## YGaGe [#156]
DFT-r2SCAN results
Vzz(Y): 3.43 ×10²¹ V/m²
EFG asymmetry parameter η at the Y site: 0.00
Vzz(Ga): -1.35 ×10²¹ V/m²
EFG asymmetry parameter η at the Ga site: 0.00
abs(CQ) for Ga: 5.57 MHz
Ga NQR frequency ν_NQR (highest line): 2.78 MHz